DFT results

Zr2TiC3 (I4/mmm), neutral titanium vacancy, 30-atom cell, from the pure elements by PBEsol => E_form 8.80 eV
Rh4NiSi2 (R-3m), neutral silicon antisite on the nickel site, 28-atom cell, from the pure elements by r²SCAN => E_form -1.77 eV
Ca2Pd4AgSb3 (P-4m2), neutral palladium antisite on the antimony site (4-fold site), 30-atom cell, from the pure elements by PET-MAD-S 1.6 (machine-learned potential) => E_form 1.39 eV
In3Al2N3As2 (Cm), neutral indium vacancy (site 2 of 3), 30-atom cell, from the pure elements by r²SCAN => E_form 4.08 eV